Simulation summary

With GGA-PBEsol, we obtain for the barium lutetium oxide Ba₃Lu₄O₉ (R32, rhombohedral) a directionally averaged hole effective mass (harmonic mean) of 0.955 m0, a Voigt–Reuss–Hill shear modulus of 56.04 GPa, a Hill-averaged Young's modulus of 145.0 GPa, a stiffness matrix element C11 of 205.2 GPa and a stiffness matrix element C12 of 87.61 GPa.
With r²SCAN, we obtain for Cd₃MgS₃Se (R3m, rhombohedral) a directionally averaged hole effective mass (harmonic mean) of 0.454 m0.
Calculations on the potassium aluminum fluoride KAl₂F₇ (Cmmm, orthorhombic) with GGA-PBEsol (remark: doubtful) yield a directionally averaged hole effective mass (harmonic mean) of 3.916 m0.
With GGA-PBEsol, we obtain for YGe₂NbO₈ (I4̄m2, tetragonal) a directionally averaged hole effective mass (harmonic mean) of 2.578 m0, a Voigt–Reuss–Hill shear modulus of 80.21 GPa, a Hill-averaged Young's modulus of 211.2 GPa, a stiffness matrix element C11 of 337.4 GPa and a stiffness matrix element C12 of 68.32 GPa.
Calculations on the cesium lanthanum telluride CsLaTe₂ (R3m, rhombohedral) with r²SCAN yield a directionally averaged hole effective mass (harmonic mean) of 0.650 m0.
With OFR2, we obtain for TiSnPt2S7Te (Cm) a directionally averaged hole effective mass (harmonic mean) of 0.674 m0.
Calculations on KNa₂SbO₄ (I4̄2m, tetragonal) with TASK (remark: doubtful) yield a directionally averaged hole effective mass (harmonic mean) of 5.292 m0.
Calculations on MgZnC2N4 (R-3m) (1 + 1 superlattice) with r²SCAN yield a directionally averaged hole effective mass (harmonic mean) of 1.278 m0.
With r²SCAN, we obtain for SnPb₂SSe₂ (P3̄m1, trigonal) (remark: doubtful: the gap is so narrow that the bands may be inverted) a directionally averaged hole effective mass (harmonic mean) of 0.101 m0.
Calculations on the calcium bismuth sulfide CaBi₂S₄ (C2/m, monoclinic) with TASK yield a directionally averaged hole effective mass (harmonic mean) of 0.865 m0.
Calculations on the magnesium indium niobium oxide Mg₄InNbO₈ (F4̄3m, cubic) with TASK yield a directionally averaged hole effective mass (harmonic mean) of 1.105 m0.
Calculations on Zr₃Pt₃Ge₂C (I4̄m2, tetragonal) with r²SCAN yield a directionally averaged hole effective mass (harmonic mean) of 0.286 m0.
Calculations on Rb2Au2HfS4 (C222) with HLE17 yield a directionally averaged hole effective mass (harmonic mean) of 0.867 m0.
With GGA-PBEsol, we obtain for SnPbSi₂O₈ (C2/m, monoclinic) a directionally averaged hole effective mass (harmonic mean) of 1.421 m0, a Voigt–Reuss–Hill shear modulus of 107.1 GPa, a Hill-averaged Young's modulus of 276.8 GPa, a polycrystalline Poisson's ratio ν (Hill average) of 0.292 and a polycrystalline longitudinal sound velocity of 7.317 km s⁻¹.
With GGA-PBEsol, we obtain for Be3ZnS2Se2 (R3m) a directionally averaged hole effective mass (harmonic mean) of 0.428 m0, a Voigt–Reuss–Hill shear modulus of 47.65 GPa, a Hill-averaged Young's modulus of 119.6 GPa, a stiffness matrix element C11 of 147.6 GPa and a stiffness matrix element C12 of 46.86 GPa.
With GGA-PBEsol, we obtain for Zn₄SeS₃Br₄ (P1, triclinic) a directionally averaged hole effective mass (harmonic mean) of 0.903 m0, a Voigt–Reuss–Hill shear modulus of 12.67 GPa, a Hill-averaged Young's modulus of 30.94 GPa, a polycrystalline Poisson's ratio ν (Hill average) of 0.221 and a polycrystalline longitudinal sound velocity of 2.853 km s⁻¹.
Calculations on K₂CdSiTe₄ (I4̄2m, tetragonal) with HLE17 (remark: doubtful) yield a directionally averaged hole effective mass (harmonic mean) of 1.328 m0.
Calculations on SrCaTi2SnO8 (Cm) with LDA (remark: doubtful) yield a directionally averaged hole effective mass (harmonic mean) of 2.631 m0.
Calculations on the gallium aluminum sulfide GaAlS₃ (Cc, monoclinic) with GGA-PBEsol (remark: doubtful) yield a directionally averaged hole effective mass (harmonic mean) of 0.898 m0.
With r²SCAN, we obtain for Ca₄AsPO (I4mm, tetragonal) (remark: doubtful: two programs disagree under PBEsol) a directionally averaged hole effective mass (harmonic mean) of 0.423 m0.
With rVV10, we obtain for Hf₂S₄Br₃Cl (P1, triclinic) a directionally averaged hole effective mass (harmonic mean) of 1.694 m0, a Voigt–Reuss–Hill shear modulus of 14.03 GPa, a Hill-averaged Young's modulus of 35.54 GPa, a max. Γ phonon freq. (computed cell) of 512.0 1/cm, a ΔH_mix relative to HfS₂Br₂ (P1̄) and HfS₂Cl₂ (P1̄) of 2.252 meV/atom and a polycrystalline Poisson's ratio ν (Hill average) of 0.267.
Calculations on InGa5B2N8 (R3m) with GGA-PBEsol yield a directionally averaged hole effective mass (harmonic mean) of 0.640 m0.
Calculations on HgSc2SeTe3 (P1) with GGA-PBEsol (remark: doubtful) yield a directionally averaged hole effective mass (harmonic mean) of 1.473 m0.
Calculations on NaAgO (Cmme) with r²SCAN yield a directionally averaged hole effective mass (harmonic mean) of 0.699 m0.
Calculations on the palladium tin selenide PdSnSe₃ (C2/m, monoclinic) with r2SCAN+rVV10 yield a directionally averaged hole effective mass (harmonic mean) of 1.043 m0.
With r²SCAN, we obtain for ScAl5N6 (P3m1) a directionally averaged hole effective mass (harmonic mean) of 1.415 m0.
Calculations on Cs₂SrMgI₂Br₄ (I4/mmm, tetragonal) with r²SCAN yield a directionally averaged hole effective mass (harmonic mean) of 1.208 m0.
Calculations on RbLiHgTe2 (Cmme) with r²SCAN yield a directionally averaged hole effective mass (harmonic mean) of 1.494 m0 and a max. Γ phonon freq. (computed cell) of 317.7 1/cm.
With MVS, we obtain for the thallium zirconium bromide Tl₂ZrBr₆ (C2/m, monoclinic) a directionally averaged hole effective mass (harmonic mean) of 1.715 m0.
With GGA-PBEsol, we obtain for Sb₂OSeS (P1, triclinic) a directionally averaged hole effective mass (harmonic mean) of 0.297 m0, a Voigt–Reuss–Hill shear modulus of 13.26 GPa, a Hill-averaged Young's modulus of 33.93 GPa, a polycrystalline Poisson's ratio ν (Hill average) of 0.280, a polycrystalline longitudinal sound velocity of 2.809 km s⁻¹ and a polycrystalline transverse sound velocity of 1.553 km s⁻¹.
With WC, we obtain for the Mg-Hf-Ir-Tl compound MgHfIrTl (F4̄3m, cubic) a directionally averaged hole effective mass (harmonic mean) of 0.465 m0.
With SCAN+rVV10, we obtain for Al₇P₅As₂ (R3m, rhombohedral) a directionally averaged hole effective mass (harmonic mean) of 0.420 m0.